Calculated properties

compound; space group; case; measured; method; remark; theoretical energy band gap [eV]
Cr2Co3Cu; P4/mmm; -; -; r2SCAN meta-GGA; -; 0.0
SrCu3InSe4; Ama2; -; -; HSE06 hybrid DFT; -; 1.5
Cr2VWN4; P3m1; -; -; optB88-vdW; -; 0.0
CdCN2; P21/c; constrained to the HgCN2 lattice; -; revM11; -; 8.7
Zr3Fe2Co; P4/mmm; -; -; DFT (PBEsol); -; 0.0
Ga2Al4P5As; P3m1; -; -; HSE06 hybrid DFT; -; 2.1
Fe3CoPt2; P2/m; -3.6% equibiaxial strain in (010), other strain components zero; -; TM; -; 0.0
Pb5SnS3Te3; P3m1; -; -; HSE06 hybrid DFT; -; 0.8
Cs2ZnSi; Cmcm; -2% biaxial strain in the (001) plane; -; SCAN; -; 0.8
AuF3; C2/m; -; -; r2SCAN meta-GGA; -; 1.8
Rb2O8IBr; I-4m2; at a pressure of 7.5 GPa; -; r2SCAN meta-GGA; -; 3.2
TiIrGa; P63/mmc; -; -; r2SCAN meta-GGA; -; 0.0
Co2Pt2PdNi; P4mm; ε_biax = +1.5% in the (001) plane; -; r2SCAN meta-GGA; -; 0.0
NbSn2Se6; C2/m; at a pressure of 2 GPa; -; HSE06+D3(BJ); -; 0.0
TiTa2NbS8; P2/m; +3.6% shear strain between [100] and [001]; -; HSE06+D3(BJ); -; 0.0
Ca2ScPd4Ge3; P-4m2; -; -; DFT-LDA; -; 0.0
CoAg5; Cmmm; -; -; r2SCAN meta-GGA; not the ground state; 0.0
Bi2WO6; C2/m; -; -; HSE06 hybrid DFT; -; 3.1
C8H18N2O4; C2/m; at a pressure of 3 GPa; -; HSE12; -; 7.1
Sr3BiO6; R-3; ε_[0001] = +1%, uniaxial; -; OFR2; -; 0.0
MgHf4N5; I4/m; -; -; r2SCAN meta-GGA; -; 0.0
Cd2SnCuO4; Imm2; -; -; rev-vdW-DF2; -; 0.0
ZrNbSi2; P-6m2; at 5 GPa; -; HSE06 hybrid DFT; -; 0.0
YPdHg; P-62m; -; -; r2SCAN meta-GGA; -; 0.0
CaPdPb4; Cmcm; -; -; BEEF-vdW; -; 0.0
La4NiO8; Cmmm; +4.5% [010]/[001] shear strain; -; HSE06 hybrid DFT; doubtful: the cells may differ in a second way, such as a distortion that only some of them made, so their differences needn't come from the stated change; 2.3
MgIn2N; P63/mmc; -; -; DFT (PBEsol); -; 0.0
AuIn2; Fm-3m; ε_[111] = +0.75%, uniaxial; unstrained AuIn2 (Fm-3m): band gap 0 eV (a metal, no gap); r2SCAN meta-GGA; -; 0.0
C12H16NiO2Te8; P-1; -; -; HSE06+D3(BJ); -; 0.0
NaMoIn2F6; Fm-3m; -; -; DFT (PBEsol); -; 0.6
InGaAl6P8; Cm; -; -; HSE06 hybrid DFT; -; 2.3
cubic AgTaO3; -; constrained to the KTaO3 lattice; -; DFT (PBEsol); -; 1.6